Calculated properties

When a chromium substitutional on silicon (Cr_Si) in A15 Nb3Si (1 in 8) is calculated with DFT (PBEsol), the substitution energy is 1.59 eV. We ran MACE-MPA-0 (machine-learned potential) on an arsenic substitutional on tellurium (As_Te) in Hf3S3Se2Te (P3m1) (1 in 4) (remark: doubtful: it includes the strain energy of another functional's geometry) and found that its substitution energy is 1.03 eV. We ran r2SCAN+rVV10 on a scandium substitutional on indium (Sc_In) in Ti3InS6 (R-3) (1 in 4) and found that its substitution energy is -3.60 eV. We ran optB88-vdW on a copper substitutional on magnesium (Cu_Mg) in Mg4Rh7As6 (Im-3m) (1 in 8) (remark: doubtful: it includes the strain energy of another functional's geometry) and found that its substitution energy is 1.88 eV. We ran hybrid DFT (HSE06) on a ruthenium substitutional on molybdenum (Ru_Mo) in epsilon-MoO3 (1 in 8) (remark: doubtful: it includes the strain energy of another functional's geometry) and found that its substitution energy is 5.59 eV. When an arsenic substitutional on nitrogen (As_N) in Ti4BN2 (Cmcm) (1 in 12) is calculated with r2SCAN+SOC (remark: doubtful: it includes the strain energy of another functional's geometry), the substitution energy is 5.11 eV. When a sulfur substitutional on selenium (S_Se) (next to 2 Ga and 2 In) in ordered In1.5Ga1.5Se4 (R-3m) (1 in 16) is calculated with DFT (r2SCAN), the substitution energy is -0.12 eV. When a selenium substitutional on sulfur (Se_S) (next to 4 Zn) in MgZn5S3Te3 (P3m1) (1 in 9) is calculated with DFT (LDA) (remark: doubtful: it includes the strain energy of another functional's geometry), the substitution energy is 0.27 eV. We ran DFT (PBEsol) on Sr substituting for W in wolframite-type MgWO4 (P2/c) (1 in 8) (remark: doubtful: two programs disagree under PBEsol) and found that its substitution energy is 8.96 eV. We ran hybrid DFT (HSE06) on a gallium substitutional on zinc (Ga_Zn) in Sc2RuZn4 (P4/nmm) (1 in 16) and found that its substitution energy is -0.42 eV. When Au substituting for Pd (next to 8 Pd, 1 Ru and 5 Ti) in Ti3RuPd4 (P4/mmm) (1 in 16) is calculated with hybrid DFT (HSE06), the substitution energy is 0.47 eV. When a rhodium substitutional on cobalt (Rh_Co) in AgCoF4 (P2/m) (1 in 4) is calculated with DFT (r2SCAN) (remark: doubtful: it includes the strain energy of another functional's geometry), the substitution energy is 1.62 eV.